Computed values

The (100) face of Cs₄TeHI (No. 107) (slab thickness = 5.6 Å) was studied in HSEsol, where its calculated min. direct gap equals 2.635 eV.

Within hybrid DFT (HSE06), the (101̄0) face of CsNa₂Bi (No. 164) (slab thickness = 9.7 Å) is found to have a calculated min. direct gap of 0.158 eV.

A (112̄0) slab of BaTiF₆ (≈7 Å thick, F → Cl substitution at the outermost F sites) was studied in N12-SX, where its calculated min. direct gap equals 4.122 eV.

The (100) surface of Sr2In2O5 (C2/m) (14.4 Å film) was studied in HSEsol, where its calculated min. direct gap equals 3.180 eV.